Calculated properties

| compound | case | theory | remark | core-level Ni 2p3/2 binding-energy shift (relative to the substrate's own line) [eV] |
|---|---|---|---|---|
| bare NiSi(010), in the setting Pnma, whose b is the shortest axis | surface Ni atom (bonded to 4 Si, and to S of the adsorbate; 0.2 Å above the adsorbate-free surface's top heavy atom) beside reacted SF4 (split into F2S (on Ni) and 2 × F (on Si)), coverage 0.89 per nm² | PBEsol ΔSCF on r2SCAN+rVV10 geometries | its lab check passed, but had no case like this; the thin slab distorts; the surface is metastable, as it has a lower form; other products may be lower | -0.19 |